formula, symmetry, system, theory, remark, "CTL (+1/-1) referenced to the valence band edge, +2% in-plane biaxial strain on (001) [eV]"
α-quartz SiO2, P3221, "H at an interstitial site, most stable configuration of each charge state", HSE06 hybrid DFT, it may have changed its form; not checked against measurements, 4.945